[PBE0-D3(BJ)] gas-phase reaction ZnMe(OtBu) → ZnMe(OH) + Me2C=CH2 (remark: not checked against measurements): activation enthalpy at 298 K (one step) = 244.7 kJ/mol, activation entropy at 298 K and 1 bar (one step) = 8 J/(mol K)